First-principles data

crystal & symmetry & method & result \\
\hline
monoclinic palladium disulfide (PdS₂) & P2₁/c & r2SCAN+SOC & valence spin splitting 0.00 meV; valence spin splitting coefficient α 0.00 eV Å; conduction spin splitting 0.00 meV; conduction spin splitting coefficient α 0.00 eV Å \\
orthorhombic BaSi₂B₂O₈ & Pnma & r2SCAN & gap slope with pressure 118 meV/GPa; computed gap slope with log volume -7.71 eV; computed least direct gap slope with log volume -8.25 eV; hydrostatic bulk modulus 65.1 GPa \\